Calculated properties

[DD-r2SCAN] 4H-silicon carbide in P6₃mc, Coᵢ center, net magnetization 2 μB (q = +1), 1 μB (q = 0), metastable geometry for q = 0 (remark: one charge is never the lowest (negative U); one vibration describes it poorly; from an extrapolated curve; such values missed their lab check): Huang–Rhys factor S for relaxation in charge state 0 from the geometry of charge state +1 = 42
[r²SCAN] alpha-quartz SiO2 in P3221, interstitial Fe, net spin 3 μB at charge -1 and 2 μB at charge -2, in a metastable form at charge -2 (remark: one vibration describes it poorly; such values missed their lab check): Huang–Rhys factor S for relaxation in charge state -1 from the geometry of charge state -2 = 31, effective phonon energy ħΩ in charge state -1, along the -1/-2 configuration coordinate = 29 meV, effective phonon energy ħΩ in charge state -2, along the -1/-2 configuration coordinate = 28 meV, FWHM at 0 K of the luminescence from hole capture by a centre of charge -2 = 0.50 eV
[r²SCAN] monoclinic zirconia in P2₁/c, V_Zr center, total magnetic moment 0 μB for q = 0 and 1 μB for q = -1 (remark: a lower electronic state was found; one vibration describes it poorly; such values missed their lab check): Huang–Rhys factor S for relaxation in charge state 0 from the geometry of charge state -1 = 27, effective phonon energy ħΩ in charge state 0, along the 0/-1 configuration coordinate = 54 meV, effective phonon energy ħΩ in charge state -1, along the 0/-1 configuration coordinate = 28 meV
[HSE] IGZO in P2/m, Oᵢ–Hᵢ center, cation-ordered structure, total magnetic moment 0 μB for q = +1 and 1 μB for q = 0, metastable configuration at q = +1 (remark: a lower electronic state was found; one charge is never the lowest (negative U); one vibration describes it poorly; from an extrapolated curve; such values missed their lab check): Huang–Rhys factor S for relaxation in charge state 0 from the geometry of charge state +1 = 120
[r²SCAN] wurtzite gallium nitride, Ge_N center, total magnetic moment 2 μB for q = +3 and 3 μB for q = +2 (remark: one charge is never the lowest (negative U); the same atoms are lower as another defect; the spin is unsure; a lower electronic state was found; one vibration describes it poorly; one charge would lose its carrier to a band; from an extrapolated curve; such values missed their lab check): Huang–Rhys factor S for relaxation in charge state +3 from the geometry of charge state +2 = 17
[HISS] β-silicon nitride, Hᵢ–P_Si center, net magnetization 0 μB (q = +2), 1 μB (q = +1), metastable geometry for q = +2 (remark: a lower electronic state was found; it has rearranged away from the named sites; one charge is never the lowest (negative U); the pair isn't bound at some charges; one vibration describes it poorly; such values missed their lab check): Huang–Rhys factor S for relaxation in charge state +2 from the geometry of charge state +1 = 15, effective phonon energy ħΩ in charge state +2, along the +2/+1 configuration coordinate = 356 meV, effective phonon energy ħΩ in charge state +1, along the +2/+1 configuration coordinate = 69 meV
[r²SCAN] m-hafnium oxide, V_Hf center, total magnetic moment 0 μB for q = 0 and 1 μB for q = -1 (remark: a lower electronic state was found; one vibration describes it poorly; such values missed their lab check): Huang–Rhys factor S for relaxation in charge state 0 from the geometry of charge state -1 = 29, effective phonon energy ħΩ in charge state 0, along the 0/-1 configuration coordinate = 50 meV, Huang–Rhys factor S for relaxation in charge state -1 from the geometry of charge state 0 = 130, effective phonon energy ħΩ in charge state -1, along the 0/-1 configuration coordinate = 26 meV
[HSE] beta-gallium oxide in C2/m, Cᵢ center, net magnetization 1 μB (q = +3), 0 μB (q = +2), metastable geometry for q = +2 (remark: one charge is never the lowest (negative U); a lower electronic state was found; one vibration describes it poorly; such values missed their lab check): Huang–Rhys factor S for relaxation in charge state +3 from the geometry of charge state +2 = 62, effective phonon energy ħΩ in charge state +3, along the +3/+2 configuration coordinate = 31 meV, Huang–Rhys factor S for relaxation in charge state +2 from the geometry of charge state +3 = 48, effective phonon energy ħΩ in charge state +2, along the +3/+2 configuration coordinate = 38 meV
[r²SCAN] diamond-cubic germanium in Fd3̄m, Geᵢ center, total magnetic moment 0 μB for q = +2 and 1 μB for q = +1 (remark: one charge is never the lowest (negative U); one vibration describes it poorly; one charge would lose its carrier to a band; such values missed their lab check): Huang–Rhys factor S for relaxation in charge state +2 from the geometry of charge state +1 = 55, effective phonon energy ħΩ in charge state +2, along the +2/+1 configuration coordinate = 17 meV, effective phonon energy ħΩ in charge state +1, along the +2/+1 configuration coordinate = 10 meV
[DD-r2SCAN] Si2N2O in Cmc21, vacancy of N, net spin 0 μB at charge +3 and 1 μB at charge +2 (remark: the same atoms are lower as another defect; one charge is never the lowest (negative U); one vibration describes it poorly; such values missed their lab check): Huang–Rhys factor S for relaxation in charge state +3 from the geometry of charge state +2 = 49, effective phonon energy ħΩ in charge state +3, along the +3/+2 configuration coordinate = 42 meV, Huang–Rhys factor S for relaxation in charge state +2 from the geometry of charge state +3 = 72, effective phonon energy ħΩ in charge state +2, along the +3/+2 configuration coordinate = 38 meV, full width at half maximum of the emission band at 0 K for electron capture at charge +3 = 0.53 eV
[r²SCAN] diamond cubic silicon, Niᵢ–B_Si center, total magnetic moment 1 μB for q = 0 and 0 μB for q = -1 (remark: one vibration describes it poorly; from an extrapolated curve; such values missed their lab check): Huang–Rhys factor S for relaxation in charge state 0 from the geometry of charge state -1 = 13
[HISS] α-Al2O3 in R-3c, interstitial Au, net spin 1 μB at charge 0 and 0 μB at charge -1 (remark: one charge is never the lowest (negative U); one vibration describes it poorly; such values missed their lab check): Huang–Rhys factor S for relaxation in charge state 0 from the geometry of charge state -1 = 66, effective phonon energy ħΩ in charge state 0, along the 0/-1 configuration coordinate = 24 meV, Huang–Rhys factor S for relaxation in charge state -1 from the geometry of charge state 0 = 38, effective phonon energy ħΩ in charge state -1, along the 0/-1 configuration coordinate = 36 meV, full width at half maximum of the emission band at 0 K for electron capture at charge 0 = 0.52 eV, FWHM at 0 K of the luminescence from hole capture by a centre of charge -1 = 0.59 eV